First-principles data

compound & case & method & remark & Ga 2p core-level binding energy shift relative to the Ga average in the defect-free film [eV] \\
\hline
low-density non-crystalline InGaZnO4 (mass density 4.75 g/cm³) & Ga atom (neighbours O at 1.84, 1.88 and 1.92 Å; H at 1.53 Å; nearest metal In at 2.99 Å; 1.53 Å from the defect) at an O vacancy holding one H (charge -1; as H on metal; the missing O was bonded to 1 In, 1 Ga and 1 Zn; nearest metals In at 2.0 Å, Zn at 2.0 Å, Ga at 2.0 Å, Ga at 3.0 Å and Zn at 3.7 Å) & LAK ΔSCF on r2SCAN geometries & not checked against measurements; a learned potential made the glass; it may ionize in a larger cell; metals trap two of the electrons, and in HSE06 such forms are almost never as stable as charge +1; without the cell's charged background, about 0.2 eV higher per unit of positive charge & -0.27 \\